r²SCAN predicts that Be3Ga2Si6O18 (C2) has an enthalpy of formation of -2.79 eV per atom.
r2SCAN+rVV10 gives cubic perovskite AgMgF₃ an enthalpy of formation of -2.81 eV per atom.